First-principles data

PBEsol on HSE06 geometries run on magnesia (MgO) in #225, Na dopant on a Mg site neighboring a Na dopant on a Mg site (Na(Mg)–Na(Mg)), charge -1, spin 1/2, about C2v symmetry, nucleus: Mg with 6 O at 2.09 to 2.11 Å, 3.43 Å from the atom with the most spin, mean of 2 alike (remark: HSE06, which gave the structure, may spread the hole too far) finished: ²⁵Mg nuclear quadrupole coupling constant = 0.47 MHz, net spin within the atom's Voronoi cell = -0.001 electrons
DFT-PBEsol run on S diffusion along the coincidence interface of Rh(111) with Ta-terminated WC-type TaN(0001), matched at 16:13 surface cells, rotated by 13.9°, TaN strained by 1.5% and 1.5% (remark: the same calculation in r2SCAN missed its lab check; an idealized interface) finished: energy of substitutional S relative to the lowest-energy S configuration there = 0.00 eV
RPBE//rev-vdW-DF2 run on Al(CH3)2Cl on hfac-covered Al-terminated θ-CuAl2(001) (2.2 hfac per nm²), 1.83 nm² cell, hfac: hexafluoroacetylacetonate (remark: the same calculation in rev-vdW-DF2 missed its lab check on clean surfaces; the layer rearranges into a lower form than its reference; the layer has a lower arrangement that the search missed; the search may have missed a lower arrangement of the layer; the clean surface's cell may differ in width; it binds differently on the clean surface) finished: change in E_ads with respect to the pristine surface (positive = less strongly bound) = 1.23 eV
ωB97M-V//ωB97X-D3(BJ) run on dissociative attachment of a free electron to SbCl2(NiPr2) (gas phase, products SbCl(NiPr2)⁻ and Cl) (remark: not checked against measurements) finished: thermochemical threshold at 0 K = 1.91 eV
PBEsol on HSE06 geometries run on diamond cubic Si in Fd-3m, interstitial Be, charge +1, spin 1/2, about D3d symmetry, nucleus: Si with 4 Si at 2.35 to 2.37 Å, 4.47 Å from the atom with the most spin, mean of 6 alike finished: net spin within the atom's Voronoi cell = 0.007 electrons
RPBE run on GaSb in F-43m, in biaxial tension in (111), equal strains in the plane, free along its normal finished: mean in-plane Cauchy stress at a biaxial strain of 12% = 6.36 GPa, mean in-plane Cauchy stress at a biaxial strain of 14% = 6.71 GPa, mean in-plane Cauchy stress at a biaxial strain of 16% = 6.91 GPa, mean in-plane Cauchy stress at a biaxial strain of 18% = 7.00 GPa, mean in-plane Cauchy stress at a biaxial strain of 20% = 7.01 GPa, mean in-plane Cauchy stress at a biaxial strain of 22% = 6.94 GPa
DD-RSH-CAM run on galena (PbS) in Fm-3m, interstitial Au finished: d_min(Au–S), q = +1 = 2.32 angstrom
harmonic transition-state theory on rev-vdW-DF2 run on elementary step CoCl2* → CoCl* + Cl* on CoSi2(111) (Si termination) with CH3 pre-adsorbed at 5.4 per nm², slab area 1.12 × 10⁻¹⁴ cm² per cell (remark: this method missed its lab check on clean surfaces' barriers; the saddle has no imaginary mode on a rigid slab; the surface itself rearranges) finished: log10 of the probability of reaction per impinging gas molecule at 300 °C, provided the layer does not block it = 0.0
HSE06 on r²SCAN+rVV10 geometries run on wurtzite Al0.67Sc0.33N with As on 2.08% of the anion sites, stress-free, one quasi-random Al32Sc16N47As cell, uniform polarization reversal through the layered hexagonal structure finished: calculated bandgap (at the transition state) = 2.27 eV
PBEsol ΔSCF on r²SCAN+rVV10 geometries run on hydroxylated α-Al2O3(0001) slab carrying 15.3 bridging OH groups per square nanometer of surface, Al atom (in CH3Al; bonded to C, and to 3 O of the surface) of the adsorbed product of the step O-H* + O-AlMe2* → (O)2AlMe* + CH4 (earlier: AlMe3 monomer binds at O-H and loses Me as CH4), adsorption density 0.73 nm⁻² (remark: its lab check passed, but had no case like this; the product may have lower forms) finished: ΔEB(Al 2p3/2) relative to the substrate line = -0.15 eV
LAK on r²SCAN geometries run on amorphous In-Ga-Zn oxide (In:Ga:Zn = 1:3:6), Zn atom (bonded to 5 O; 3.74 Å from the defect) at an O vacancy (charge 0; the missing O was bonded to 1 Ga and 2 Zn; nearest metals Zn at 1.3 Å, Ga at 1.6 Å, Ga at 2.8 Å, Zn at 2.9 Å and Zn at 3.4 Å) (remark: such values missed their lab check; a learned potential made the glass) finished: ⁶⁷Zn quadrupolar coupling constant C_Q = 22.2 MHz
DFT-PBEsol run on hydroxylated monoclinic HfO2(-111), with 2.3 terminal OH and 2.3 bridging OH per nm², band of the bend of OH bonded to two Hf (the highest in wavenumber of 4 such; 2 modes per cell) at the reacting site after the step (O)2HfCl2* + H2O → (O)2HfCl(OH)* + HCl (earlier: HfCl4 binds at O-H and loses Cl as HCl, then the grafted group loses Cl as HCl to another O-H), 1.3 nm² cell (remark: such values missed their lab check in r2SCAN+rVV10; the product may have lower forms) finished: intensity-weighted ⟨ν̃_harm⟩ = 1136 1/cm